RuPtGa2 (P4/mmm), neutral missing Pt atom, 32-atom simulation cell; DFT (r2SCAN); largest shift of a host atom: 0.114 Å
TiNbMn4 (P-3m1); DFT (r2SCAN) (remark: doubtful: the cells may be in different spin or electronic states, so their differences needn't come from the stated change); density of states within about 0.4 eV of the Fermi level: 1.321 states/eV per atom; shear modulus (Hill average): 51.64 GPa; Young's modulus (Hill average): 145.0 GPa; elastic constant C11: 318.8 GPa; elastic constant C12: 243.2 GPa; elastic constant C13: 188.0 GPa
InAl3P2As2 (R3m); DSH; calculated widest gap near the Fermi level: 2.197 eV; calculated gap between filled and empty levels: 2.197 eV
BaCuGe3 (I4mm); DFT (r2SCAN); formation energy: -0.4 eV per atom
BaGa (R-3m), neutral Ga interstitial, 28-atom simulation cell, Ba-rich chemical potentials; DFT (r2SCAN) (remark: doubtful); formation energy: 1.2 eV
Au9Sn(100) surface (C2/m), film thickness 9.3 Å; hybrid DFT (HSE06); calculated band gap: 0.0 eV
WMo4N5 (P-6m2), neutral Mo vacancy (site 1 of 2), 40-atom cell; SOGGA (remark: doubtful: the cells may differ in a second way, such as a distortion that only some of them made, so their differences needn't come from the stated change); density of states within about 0.4 eV of the Fermi level: 0.452 states/eV per atom
Ga5AlPAs5 (Cm), neutral missing As atom (site 3 of 5), relative to the pure elements, supercell of 36 atoms; PET-OMAD-S (machine-learned potential); formation energy: 2.9 eV
B-Ta2O5(001) surface (C2/c), film thickness 13.4 Å; HSEsol; ionization potential: 9.6 eV
YMnAlS4 (Imma), Ga substituting for Al, 1 in 4; HSE12 (remark: not the ground state); calculated widest gap near the Fermi level: 1.198 eV; calculated gap between filled and empty levels: 1.198 eV; net spin moment of the cell: 20 μB; largest spin moment on one atom: 4.615 μB
PuTe2(100) surface (P4/nmm), film thickness 10.9 Å; DFT (PBEsol); work function: 4.7 eV
Ti2Au3 (I4/mmm); DFT (r2SCAN); lattice constant a: 3.425 Å; lattice constant c: 14.54 Å; density: 13.37 g/cm³; mean distance to the nearest neighbour: 2.798 Å; mean distance from Au to its 10 nearest neighbours: 2.842 Å
HoTlSe2(11-20) surface (R-3m), film thickness 4.1 Å; SevenNet-0 (machine-learned potential); surface energy: 0.4 J/m²
In7GaSe8, neutral Se vacancy (site 1 of 4) in a sheet, 32-atom cell; r2SCAN+D3(BJ)-ATM (remark: doubtful); ionization potential: 5.5 eV
BaPdSi3 (I4mm), (100) surface, 4.4 Å film; MS-PBEl; calculated band gap: 0.0 eV
RbNa5As2 (Immm), neutral Rb vacancy, 32-atom cell; DFT (r2SCAN) (remark: doubtful: the moment doesn't fit the electron count, so bands are partly filled on this k-mesh); net spin moment of the cell: 0.791 μB; largest spin moment on one atom: 0.070 μB